DFT results

a-SiOₓ (x = 1.5, Si44O66 model), one NH3 molecule / transition-state theory on r2SCAN+rVV10 (remark: not checked against measurements; the glass is a bond-switching model; may hold only below about 10^3 Pa; for the intact gas, which may also react with the glass; uncertain by an order of magnitude or more; a real film may be far more permeable; in some cells a lower path may be missing, or the gas only turns or shifts at the saddle, or one of the path's saddles is unconfirmed, so the barrier may be too low) / log₁₀[P/(mol m⁻¹ s⁻¹ Pa⁻¹)] for the dilute gas at 25 °C, 5-cell median -29.2
a-CaMgSi2O6, one H2O molecule / transition-state theory on PBE0-D3(BJ) on r2SCAN+rVV10 geometries (remark: not checked against measurements; a learned potential made the glass; may hold only below about 10^-7 Pa; for the intact gas, which may also react with the glass; uncertain by an order of magnitude or more; a real film may be far more permeable; in some cells the gas reacts beyond the saddle, or a lower path may be missing, or one of the path's saddles is unconfirmed, so the barrier may be too low) / log₁₀[P/(mol m⁻¹ s⁻¹ Pa⁻¹)] for the dilute gas at 25 °C, 5-cell median -24.0
a-TiSi2O6, one HCl molecule, at one cell's bottleneck, in a ring of 3 Ti, 4 Si and 7 O atoms, centred 2.14 Å from the nearest atom of the undisturbed glass, closest contact H to O 1.67 Å / transition-state theory on r2SCAN+rVV10 (remark: not checked against measurements; a learned potential made the glass; for the intact gas, which may also react with the glass; uncertain by an order of magnitude or more; a real film may be far more permeable) / log10 permeability coefficient (mol m⁻¹ s⁻¹ Pa⁻¹) for that cell at 200 °C, dilute gas -27.2 / log10 permeability coefficient (mol m⁻¹ s⁻¹ Pa⁻¹) for that cell at 400 °C, dilute gas -23.8 / log10 permeability coefficient (mol m⁻¹ s⁻¹ Pa⁻¹) for that cell at 900 °C, dilute gas -20.2
amorphous SiBCN with 8 at.% H (Si28B24N54C8H10 model), one Xe atom / transition-state theory on PBE0-D3(BJ) on r2SCAN+rVV10 geometries (remark: not checked against measurements; the glass is a bond-switching model; uncertain by an order of magnitude or more; a real film may be far more permeable; in some cells what the saddle joins is unconfirmed, or a structure isn't fully relaxed, or the barrier is only a lower bound for its path, or one of the path's saddles is unconfirmed, so the barrier may be too low) / log₁₀[P/(mol m⁻¹ s⁻¹ Pa⁻¹)] for the dilute gas at 25 °C, 5-cell median -65.2 / log₁₀[P/(mol m⁻¹ s⁻¹ Pa⁻¹)] for the dilute gas at 200 °C, 5-cell median -46.5 / log₁₀[P/(mol m⁻¹ s⁻¹ Pa⁻¹)] for the dilute gas at 400 °C, 5-cell median -37.0